First-principles data

chemisorbed atomic N layer on the Ru(10-11) surface, 4.5 N atoms/nm² by BEEF-vdW on rescaled rev-vdW-DF2 geometries (remark: the same calculation in rev-vdW-DF2 missed its lab check on pure metals) => integral adsorption energy per N atom relative to gaseous NH3 − 3/2 H2, negative if exothermic 0.07 eV